ωB97M-V/SMD//B3LYP-D4 with no outer waters gives the [RuO$_2$(H$_2$PO$_4$)(OH)(H$_2$O)] species in an aqueous medium (trigonal bipyramidal, singlet, ligand bound by 1 phosphoryl O, protonated at phosphoryl O ×2; ligand, in any protonation state: phosphate) (remark: a closed shell was kept, though an open one is lower) a Wiberg index for Ru bonding to the phosphoryl O of the ligand of 0.43, a minimum Wiberg index of the Ru=O bonds of 1.49, a maximum Ru–O(oxo) Wiberg bond index (WBI) of 1.50, a bond order between ruthenium and coordinated OH⁻ from Wiberg analysis of 0.76 and a WBI for the Ru–O$_{water}$ bond of 0.27.